First-principles data

crystal	symmetry	theory	min ω$_{ph}$(q) over cell-doubling q (r2SCAN+U, < 0 if imaginary) [cm⁻¹]	r2SCAN+U wavenumber of the highest optical mode at Γ excluding the non-analytical term [cm⁻¹]	largest imaginary phonon frequency (r2SCAN+U, reported as negative, 0 if none) [cm⁻¹]	r2SCAN+U frequency of the lowest zone-center optical mode (imaginary reported as negative) [cm⁻¹]	phonon ω$_{max}$ (r2SCAN+U) [cm⁻¹]
BaCu$_4$FeLa$_4$O$_{13}$	P4/m, tetragonal	r²SCAN+U, harmonic	-482	660	-482	53	707